DFT results

HSE06 hybrid DFT predicts that N on Si's site near the interface of pseudomorphic Si0.75Ge0.25 on Si(001) (3.1 Å into the Si0.75Ge0.25 from interface 1, at a site bonded to 4 Si) (remark: one site in one model; this method missed its lab check) has a transition level above valence band of Si0.75Ge0.25 (+1/0) of 0.10 eV, a transition level below conduction band of Si0.75Ge0.25 (+1/0) of 0.81 eV, a transition level above valence band of Si (+1/0) of 0.36 eV, a transition level below conduction band of Si (+1/0) of 0.76 eV, a transition level above valence band of Si0.75Ge0.25 (0/-1) of 0.59 eV and a transition level below conduction band of Si0.75Ge0.25 (0/-1) of 0.32 eV. rev-vdW-DF2 predicts that the band of the bend of CH bonded to two C, Pt and Ru (mixed with the twist of CH2 bonded to C and Ru; the 3rd highest in wavenumber of 8 such; one mode per cell) at the reacting site after the step Pt(MeCp)Me3 → C9H15Pt* + H* (Pt(MeCp)Me3 dissociates at a C-H bond of the ring's methyl) on bare Ru(0001) surface (1.0 nm² cell) (remark: not checked against measurements; the product may have lower forms) has an infrared intensity (per cell, field normal to the surface) of 0.0 km/mol. optB88-vdW//rev-vdW-DF2 predicts that CH3CH(CH3)NH2* → CH3CH(CH3)NH* + H* on the Al-terminated NiAl(100) surface (remark: the same calculation in rev-vdW-DF2 missed its lab check) has an activation barrier from the adsorbed reactant of 0.77 eV and an energy of the transition state relative to the gas-phase reactant of -0.79 eV. r2SCAN meta-GGA predicts that N on the O site in cubic indium(III) oxide (net spin 1 μB at charge 0 and 0 μB at charge -1) (remark: such values missed their lab check) has a relaxation energy (charge 0, from the geometry of charge -1) of 0.74 eV, a Huang Rhys factor (charge 0, from the geometry of charge -1) of 21, an effective phonon energy (charge 0, along the 0/-1 configuration coordinate) of 29 meV, a relaxation energy (charge -1, from the geometry of charge 0) of 0.93 eV, a Huang Rhys factor (charge -1, from the geometry of charge 0) of 23 and an effective phonon energy (charge -1, along the 0/-1 configuration coordinate) of 36 meV. r2SCAN meta-GGA predicts that cleavage through a sheet of Nb on Co sites in the (111) plane of CoSi2 (space group Fm-3m) (fluorite-type structure, 2.05 Nb per nm² or 1 per 4 primitive cells of the plane, neutral cell, cut between atomic planes 1.53 Å apart, with Si outermost on both sides, with Nb on the relaxed surface after cleaving) has a work function (of the face with Nb) of 4.78 eV. r2SCAN on r2SCAN+rVV10 geometries predicts that a surface O atom (bonded to 2 Zn, and to Ga of the adsorbate; 0.2 Å above the adsorbate-free surface's top heavy atom) beside the adsorbed product of the step O-H* + GaCl3 → O-GaCl2* + HCl on hydroxylated wurtzite ZnO(0001), with 5.6 bridging OH per nm² (coverage 0.92 per nm²) (remark: the slab has an unscreened polarization field; the product may have lower forms) has a Bader charge of O (ground state) of -1.26 e and a Bader charge of O (with the core hole, counting its charge) of -0.78 e. r2SCAN+rVV10 gives GeCl4 adsorbed on bare monoclinic ZrO2(-111) (coverage 0.75 per nm², reacted: split into GeCl3 (on O and Zr) and Cl (on Zr), 1 Ge-Cl bond opened) (remark: not checked against measurements; other products may be lower) a reactive adsorption energy from the gas (negative if exothermic) of -2.49 eV. HSE06 hybrid DFT gives Cd on Ga's site next to Mg on Ga's site in zinc-blende GaP (space group F-43m) (charge -1, spin 1/2, about Cs symmetry, nucleus: P with 4 Ga at 2.36 to 2.37 Å, 7.72 Å from the atom with the most spin) a net spin on the atom (in its Voronoi cell) of 0.031 electrons, a net s spin on the atom (in its PAW sphere) of 0.001 electrons and a net p spin on the atom (in its PAW sphere) of 0.020 electrons. r2SCAN meta-GGA gives V_O + F near the interface of a-HfO2 on a-InGaZnO4 (2.0 Å into the amorphous InGaZnO4 from interface 2) (remark: one site in one model; a nearby site is lower; a lower state of another sort isn't counted; a lower structure may be missing; not checked against measurements) a binding energy (positive if bound) relative to interstitial F 5.0 Å into the amorphous InGaZnO4 (Fermi level at the VBM of amorphous InGaZnO4) of 1.32 eV, a binding energy (positive if bound) relative to interstitial F 5.0 Å into the amorphous InGaZnO4 (Fermi level at mid-gap of amorphous InGaZnO4) of 1.32 eV and a binding energy (positive if bound) relative to interstitial F 5.0 Å into the amorphous InGaZnO4 (Fermi level at the CBM of amorphous InGaZnO4) of 1.32 eV. r2SCAN-D4//ωB97X-D3(BJ) predicts that the gas-phase protolysis ReF6 + (CH3)3CNH2 → Re((CH3)3CNH)F5 + HF (remark: the same calculation in ωB97M-V missed its lab check on activation energies; strong spin-orbit coupling is left out) has an activation enthalpy at 298 K (from separated reactants, doublet path) of 35.8 kJ/mol. r2SCAN+rVV10 gives I-adsorbed Si(111) (θ = 10.4 I/nm², clean starting surface: 2×2 with adatoms and rest atoms) (1.53 nm² cell) (remark: a rebuilt layer, which a real surface needn't reach; from a provisional projection) a mean ICOHP of the intact back bonds to Si before the modification (surface Si bonded to 1 I of the added atoms) of -5.18 eV and a mean ICOHP of the intact back bonds to Si after the modification (surface Si bonded to 1 I of the added atoms) of -5.51 eV. r2SCAN meta-GGA gives an In atom (bonded to 5 O; to 6 O without the defect; 1.98 Å from the defect) at an O vacancy with one H 4.3 Å away (charge -1; as H on metal; the missing O was bonded to 2 In and 1 Ga; the metals nearest to the vacant site are In at 1.8 Å, In at 2.0 Å, In at 2.2 Å, In at 2.3 Å and In at 3.8 Å) in amorphous indium-gallium oxide (2:1 In:Ga) (remark: such values missed their lab check, which had only other elements; a learned potential made the glass; it may ionize in a larger cell; metals trap two of the electrons, and in HSE06 such forms are almost never as stable as charge +1) a quadrupole coupling C_Q of ¹¹⁵In of -159 MHz and a field-gradient asymmetry η of 0.43.